Simulation summary

When gaseous Pt(O2CH)2⁺ (cation of: bis(formato)platinum) is calculated with ωB97M-V//ωB97X-D3(BJ), the ground-state spin multiplicity (2S + 1) is 2.
We ran r²SCAN+rVV10 on atomic F adsorbed on bare Ni(100) (coverage 1.04 per nm²) (remark: this method missed its lab check) and found that its ΔE_ads (negative means binding) is -4.57 eV and its adsorption energy referenced to half a gas-phase F2 molecule is -3.71 eV.
When Cd diffusion in bulk fcc Cu is calculated with RPBE (remark: the same calculation in r2SCAN missed its lab check), the Qd, including any defect formation is 1.49 eV.
When Al on C's site in C [Fd-3m] (net spin 1 μB at charge 0 and 0 μB at charge -1) is calculated with DFT (r2SCAN) (remark: such values missed their lab check), the full width at half maximum of the emission band at 0 K for electron capture at charge 0 is 0.26 eV.
When the reaction Ru(chd)(CO)2* → Ru(chd)(CO)* + CO* on Ru(10-15) (chd: 1,3-cyclohexadiene) is calculated with harmonic transition-state theory on optB88-vdW//rev-vdW-DF2 (remark: the same calculation in rev-vdW-DF2 missed its lab check on barriers), the log10(kf/s⁻¹) at 200 °C is 12.5, the log10(kf/s⁻¹) at 300 °C is 12.6, the log10(kf/s⁻¹) at 400 °C is 12.7 and the log10 kb (s⁻¹ per site, unit coverages) at 300 °C is 12.6.
We ran CCSD(T)//ωB97X-D3(BJ) on the gas-phase ion-pair formation e⁻ + HfBr(NMe2) → Hf(NMe2)⁺ + Br⁻ + e⁻ (remark: not checked against measurements; the spin-orbit correction may lower a closed shell slightly too much; spin-contaminated) and found that its thermochemical onset at 0 K is 7.24 eV.
We ran DFT-PBEsol on wurtzite-type GaN ((0001) film, 0% biaxial strain, single-domain) (remark: not checked against measurements) and found that its elastic stiffness C11 is 344 GPa, its elastic stiffness C12 is 128 GPa, its elastic stiffness C13 is 93 GPa, its elastic stiffness C33 is 382 GPa and its elastic stiffness C44 is 91 GPa.
We ran r²SCAN+rVV10 on Zn/Si co-substituted wurtzite AlN with cation-site fractions of 8.33% Zn and 8.33% Si (film orientation (0001), biaxial strain -2%, one Al40Zn4Si4N48 SQS, switching path: uniform, via layered hexagonal) (remark: not checked against measurements) and found that its polarization reversal barrier is 611.3 meV per formula unit, its E_reversed − E_initial (dopants fixed in place) is 0.8 meV per formula unit and its half of the polarisation reversal 2P_s along the c-axis is 146.1 μC/cm2.